| formula | space group | system | theory | remark | result |
|---|---|---|---|---|---|
| diamond-cubic Ge | Fd-3m | H on Ge's site | r²SCAN with HSE06 band edges | an unsure finite-size correction; a less sure level; a charge may not be stable; such peaks were too low in GaN; this method missed its lab check on levels | Eem (radiative h⁺ capture, initial charge -2) 0.36 eV |
| a-InGaZnO4 model prepared by cooling at 3 K/ps | - | Ga atom (bonded to 5 O at 1.86 to 1.98 Å), quenched, defect-free, sample ID 3 | LAK on r²SCAN geometries | such values missed their lab check; a learned potential made the glass | ⁷¹Ga QCC (C_Q) 18.0 MHz |
| N_O in amorphous In-Zn oxide (In:Zn = 1:2) | - | EF = CBM, chemical-potential references ½N2, ½O2 | r2SCAN meta-GGA | a learned potential made the glass; not checked against measurements, and a related check on crystals missed; a single hole may be bound too weakly | standard deviation of the defect formation energy across sites (q = 0) 0.19 eV |
| wurtzite GaN containing 4.17 at.% lutetium relative to total cations | - | 0 GPa, Ga46Lu2N48 quasirandom supercell, single configuration, one polar domain | DFT-LDA | the same calculation in r2SCAN+rVV10 missed its lab check | piezo coefficient d33 3.3 pm/V; piezo coefficient d31 -1.7 pm/V; piezo coefficient d15 -3.5 pm/V; effective piezoelectric coefficient d33,f of a clamped film along c 2.35 pm/V |